## Ir5ZnAl4 in P4/mmm, tetragonal, germanium substituting for aluminum (8-fold site), substitution level 1/16
mBEEF results
mean density of states in a window of roughly ±0.4 eV centred on EF: 0.214 states/eV per atom

## LaIrSiN in P4/nmm, tetragonal, antimony substituting for iridium, substitution level 1/8
HLE17 results
mean density of states in a window of roughly ±0.4 eV centred on EF: 0.752 states/eV per atom

## Pt2NiAl3 in P-4m2, tetragonal, palladium substituting for platinum, substitution level 1/8
BEEF-vdW results
mean density of states in a window of roughly ±0.4 eV centred on EF: 0.502 states/eV per atom

## MgSc2Br6 in C2/m, neutral Sc interstitial, 27-atom cell
rev-vdW-DF2 results
mean density of states in a window of roughly ±0.4 eV centred on EF: 0.515 states/eV per atom

## Nb8RuAl3C4 in Imm2, Ta substituting for Nb (site 3 of 4), 12.5% Ta
r2SCAN results
mean density of states in a window of roughly ±0.4 eV centred on EF: 0.389 states/eV per atom

## RuCo2Ni3Al6 in I4mm, neutral Co-on-Ni antisite (site 3 of 3), 24-atom cell
HSE06 results
mean density of states in a window of roughly ±0.4 eV centred on EF: 0.196 states/eV per atom
spin polarization near the Fermi level: -0.58 %
net magnetic moment of the simulation cell (spin only): 5.755 μB
largest on-site spin moment: 1.422 μB

## PdNiCuGa in I-4m2, Si substituting for Ga, 1 in 8
PBEsol results
mean density of states in a window of roughly ±0.4 eV centred on EF: 0.344 states/eV per atom

## Y2MnIr4Si3 in P-4m2, tetragonal, neutral missing iridium atom (site 1 of 3), supercell of 30 atoms
HSE06 results
remark: not the ground state
mean density of states in a window of roughly ±0.4 eV centred on EF: 0.423 states/eV per atom
spin polarization near the Fermi level: 0.31 %
net magnetic moment of the simulation cell (spin only): 11.51 μB
largest on-site spin moment: 4.073 μB

## Sc3In5 in Cmmm, orthorhombic
HSE12s results
mean density of states in a window of roughly ±0.4 eV centred on EF: 0.477 states/eV per atom

## Yb2Ni12P7 in P-6, hexagonal
HSE06 results
remark: doubtful: the average over energy may be far from the value at the Fermi level itself, and can even change the other way
mean density of states in a window of roughly ±0.4 eV centred on EF: 0.406 states/eV per atom

## YAu5 in F-43m, cubic, nickel substituting for gold (6-fold site), 5% Ni doping
r2SCAN results
mean density of states in a window of roughly ±0.4 eV centred on EF: 0.467 states/eV per atom

## Ge5Si2C in Cmm2, orthorhombic, neutral interstitial germanium, supercell of 32 atoms
HSE03 results
mean density of states in a window of roughly ±0.4 eV centred on EF: 0.199 states/eV per atom

## Sr2AgGe2 in C2/m, monoclinic, neutral carbon interstitial, supercell of 30 atoms
TASK results
mean density of states in a window of roughly ±0.4 eV centred on EF: 0.277 states/eV per atom

## HfSnSe2Te2 in P-3m1, trigonal
revTPSS results
mean density of states in a window of roughly ±0.4 eV centred on EF: 0.183 states/eV per atom

## LaPtNi2Pd2 in Cmmm, orthorhombic
SG4 results
mean density of states in a window of roughly ±0.4 eV centred on EF: 0.965 states/eV per atom
isotropic shear modulus μ (Hill approximation): 70.24 GPa
modulus of elasticity (Hill average): 184.2 GPa
Poisson's ratio (Voigt–Reuss–Hill average): 0.311
vL (polycrystal): 4.770 km s⁻¹
polycrystalline shear wave velocity: 2.498 km s⁻¹

## Y2Ni4AlSi3 in C222, orthorhombic, bismuth substituting for silicon (4-fold site), substitution level 1/9
r2SCAN results
mean density of states in a window of roughly ±0.4 eV centred on EF: 0.551 states/eV per atom